First-principles data

1. CdZnAl4O8 [F-43m], Ge substitutional on Al (GeAl), 25% Ge: MS2 calculated maximum bandgap in the neighbourhood of the Fermi energy 1.795 eV, calculated ε(lowest unoccupied) − ε(highest occupied) 0.000 eV
2. Cs2O [R-3m], (11-20) surface, 6.4 Å film: SevenNet-l3i5 (machine-learned potential) surface energy 0.23 J/m^2
3. Mo4S3Se4Te [Pm], neutral vacant Mo site (VMo) (next to 3 S, 2 Se and 1 Te), 24-atom cell, from the pure elements: PET-OMat-S+D3(BJ) (machine-learned potential) defect formation energy 4.90 eV
4. Sn2ZrTiO6 [P4mm]: DFT-PBEsol formation enthalpy -2.42 eV per atom
5. tetragonal GeO2, neutral H interstitial (H_i), 24-atom cell, Ge-rich: DFT-PBE (remark: doubtful: it includes the strain energy of another functional's geometry) defect formation energy 1.87 eV
6. TiMoC [P3m1]: PET-OMat-S (machine-learned potential) formation enthalpy -0.51 eV per atom
7. Pt2GeSi, (010) slab, about 12 Å thick (on the ordered crystal's own axes), with Pd for the outermost Ge: DFT-PBEsol WF 4.89 eV
8. TiPtSe2Te2 [Pm]: r2SCAN+D3(BJ) unit-cell parameter a 6.220 Å, cell parameter along the b axis 3.740 Å, lattice parameter c 6.263 Å
9. covellite CuS, neutral vacant S site (VS) (5-fold site), 36-atom cell, S-rich: DFT (LDA) (remark: doubtful: it includes the strain energy of another functional's geometry) defect formation energy 3.56 eV
10. Zr4C3N [Pm-3m], neutral vacant N site (VN), 32-atom cell: DFT-r2SCAN D(E) averaged from about 0.4 eV below to about 0.4 eV above EF 0.221 states/eV per atom
11. SnGe2STe2 [Cm], (010) surface, 4.2 Å film: DFT-PBE CBM depth below vacuum 3.83 eV
12. Ni3Cd2Sn2 [C2/m], (110) facet, 11.6 Å film: DFT (LDA) WF 4.41 eV